PBEsol on HSE06 geometries predicts that the point defect Tc_Si in zinc-blende SiGe (an ordered alloy, charge 0, spin 1/2, about D2d symmetry, nucleus: Si with 4 Ge at 2.40 to 2.41 Å, 3.93 Å from the atom with the most spin, mean of 8 alike) (remark: another electronic state than HSE06's; not a gapped ground state in this method) has a net spin on the atom (in its Voronoi cell) of 0.003 electrons.

r²SCAN molecular dynamics predicts that one impact of a neutral 25 eV Ar atom on bare alpha-Al2O3(0001) (incident along the normal, aimed at a point 0.1 Å from the highest Al atom, on a line that passes 0.10 Å from Al at the top and 1.61 Å from O 0.1 Å below the top, slab at 0 K) (remark: one trajectory, not a mean) has a greatest depth of the Ar (below the host's highest atom, negative above it) of -1.13 Å, a closest approach of the projectile to any Al atom of 1.47 Å, a closest approach of the projectile to any O atom of 2.15 Å, a greatest recoil energy of any of the slab's Al atoms of 17.88 eV and a greatest recoil energy of any of the slab's O atoms of 1.10 eV.